diamond cubic Si (Fd-3m), N on Si's site next to Se on Si's site, charge 0, spin 1/2, about C3v symmetry, nucleus: N with 3 Si at 1.83 Å, part of the defect, 4.56 Å from the atom with the most spin by hybrid DFT (HSE06) (remark: the cell is far too small for this state; sensitive to the k-mesh) → a_iso(¹⁴N) 23.1 MHz, nitrogen-14 anisotropic hyperfine parameter (A∥ − a)/2 0.43 MHz, ¹⁴N nuclear quadrupole coupling constant -3.49 MHz, asymmetry parameter of the electric-field-gradient (EFG) tensor 0.00, ∫(ρ↑ − ρ↓) dV over the atom's Voronoi cell 0.016 electrons, atomic s spin population ρ_s (PAW sphere) 0.007 electrons
cubic BN, Si_B–V_B, charge +1, spin 3/2, about Cs symmetry, nucleus: N with 3 B at 1.53 Å, with the most spin by DD-PBE0 on HSE06 geometries → a_iso(¹⁴N) 15.9 MHz, nitrogen-14 anisotropic hyperfine parameter (A∥ − a)/2 12.2 MHz, ¹⁴N nuclear quadrupole coupling constant 2.86 MHz, ∫(ρ↑ − ρ↓) dV over the atom's Voronoi cell 0.695 electrons
β-Si3N4 (#176), Pd_Si defect, charge +1, spin 1/2, about Cs symmetry, nucleus: N with 3 Si at 1.73 to 1.74 Å, 4.51 Å from the atom with the most spin, mean of 2 alike by r²SCAN on HSE06 geometries (remark: in a test radical the isotropic part was over 25% off the all-electron value) → a_iso(¹⁴N) 4.71 MHz, nitrogen-14 anisotropic hyperfine parameter (A∥ − a)/2 2.07 MHz
wurtzite AlN, Na_Al defect, charge -1, spin 1/2, about Cs symmetry, nucleus: N with 3 Al at 1.80 to 1.82 Å and 1 Na at 2.17 Å, 3.61 Å from the atom with the most spin, mean of 2 alike by r²SCAN on HSE06 geometries (remark: in a test radical the isotropic part was over 25% off the all-electron value) → a_iso(¹⁴N) 1.90 MHz, nitrogen-14 anisotropic hyperfine parameter (A∥ − a)/2 2.10 MHz
cubic Y2O3 (Ia-3), N on O's site next to a vacancy of Y, charge -1, spin 1/2, on the Y site with 6 O at a mean 2.28 Å, about C1 symmetry, nucleus: N with 1 O at 1.38 Å and 2 Y at 2.41 to 2.55 Å, part of the defect and with the most spin by r²SCAN on HSE06 geometries (remark: this charge is never the stable one; in a test radical the isotropic part was over 25% off the all-electron value) → a_iso(¹⁴N) 51.7 MHz, nitrogen-14 anisotropic hyperfine parameter (A∥ − a)/2 35.8 MHz
wurtzite GaN, P_N–Be_i, charge +1, spin 1/2, about Cs symmetry, nucleus: N with 4 Ga at 1.93 to 1.95 Å, 2.89 Å from the atom with the most spin by hybrid DFT (HSE06) (remark: this charge is never the stable one) → a_iso(¹⁴N) 46.5 MHz, nitrogen-14 anisotropic hyperfine parameter (A∥ − a)/2 3.05 MHz, ¹⁴N nuclear quadrupole coupling constant -0.22 MHz, asymmetry parameter of the electric-field-gradient (EFG) tensor 0.74, ∫(ρ↑ − ρ↓) dV over the atom's Voronoi cell 0.073 electrons, atomic s spin population ρ_s (PAW sphere) 0.015 electrons
Si2N2O (Cmc21), Mn on Si's site, charge +1, spin 1, about C1 symmetry, nucleus: N with 1 Mn at 1.76 Å and 2 Si at 1.76 Å, 1.76 Å from the atom with the most spin, the higher in isotropic coupling's size of 2 such by r²SCAN on HSE06 geometries (remark: in a test radical the isotropic part was over 25% off the all-electron value) → a_iso(¹⁴N) -1.26 MHz, nitrogen-14 anisotropic hyperfine parameter (A∥ − a)/2 -1.68 MHz
ordered Hf0.5Zr0.5O2 (#7), N_O–N_O, polar orthorhombic phase, Hf and Zr in alternate (001) planes, charge -1, spin 1/2, on the O site with 2 Hf and 1 Zr at a mean 2.11 Å and the O site with 2 Hf and 2 Zr at a mean 2.19 Å, about C1 symmetry, nucleus: N with 2 Hf at 2.10 to 2.17 Å and 1 Zr at 2.21 Å, part of the defect and with the most spin by DD-PBE0 on HSE06 geometries (remark: this charge is never the stable one) → a_iso(¹⁴N) 17.9 MHz, nitrogen-14 anisotropic hyperfine parameter (A∥ − a)/2 35.8 MHz, ¹⁴N nuclear quadrupole coupling constant 5.86 MHz, ∫(ρ↑ − ρ↓) dV over the atom's Voronoi cell 0.806 electrons
rutile GeO2, N_O–N_O, charge -1, spin 1/2, about C1 symmetry, nucleus: N with 3 Ge at 1.82 to 1.83 Å, part of the defect, 2.7 Å from the atom with the most spin by DD-PBE0 on HSE06 geometries → a_iso(¹⁴N) 8.76 MHz, nitrogen-14 anisotropic hyperfine parameter (A∥ − a)/2 4.70 MHz, ¹⁴N nuclear quadrupole coupling constant -3.84 MHz, ∫(ρ↑ − ρ↓) dV over the atom's Voronoi cell 0.083 electrons